DFT results

| formula | symmetry | functional | result |
|---|---|---|---|
| In3CrF6 | R-3, no. 148 | r2SCAN+U | in-plane (ab) hole effective mass 0.66 m0; hole mass parallel to the c-axis 1.3 m0 |
| SrIr2Sb2 | C2/m, no. 12 | r2SCAN meta-GGA | avg. Bader charge (Sr) 1.45 e; avg. Bader charge (Ir) -0.98 e; avg. Bader charge (Sb) 0.26 e |
| Sr2Cu2Ga3 | C2/m | r2SCAN meta-GGA | ρλ along the worst axis 61.9 ×10⁻¹⁶ Ω m² |
| Ti3ZnB4 | Pmmm, no. 47 | r2SCAN meta-GGA | Ti 3d orbital occupancy per atom 3.0; titanium 3d band centre (filled states only, Fermi level at zero) -2.47 eV; Zn 3d orbital occupancy per atom 9.9; zinc 3d band centre (filled states only, Fermi level at zero) -7.53 eV; B 2p orbital occupancy per atom 2.7; boron 2p band centre (filled states only, Fermi level at zero) -4.61 eV |
| La2MgAl | Imm2 | r2SCAN meta-GGA | average Bader volume per La atom 29.8 Å^3; average Bader volume per Mg atom 18.7 Å^3; average Bader volume per Al atom 36.5 Å^3 |
| C3H7N2NaO5 | P212121, no. 19 | r2SCAN+rVV10 | average Bader volume per Na atom 8.8 Å^3; average Bader volume per C atom 7.1 Å^3; average Bader volume per O atom 16.1 Å^3; average Bader volume per N atom 8.9 Å^3; average Bader volume per H atom 4.4 Å^3 |
| HoNiGe | Pnma, no. 62 | r2SCAN meta-GGA | electric field gradient (EFG) Vzz at nickel nuclei 3.09 ×10²¹ V/m²; electric field gradient asymmetry η at the nickel nucleus 0.78; magnitude of e²qQ/h at the Ni site 12.1 MHz; highest Ni NQR frequency 6.65 MHz; electric field gradient (EFG) Vzz at germanium nuclei 6.59 ×10²¹ V/m²; electric field gradient asymmetry η at the germanium nucleus 0.26 |
| V6PdSi | Pm-3, no. 200 | r2SCAN meta-GGA | shear modulus G 91.9 GPa; tensile modulus 240 GPa; Poisson's ratio 0.31; ρ 6.89 g/cm^3; bulk modulus under hydrostatic loading 206 GPa; universal anisotropy 0.12 |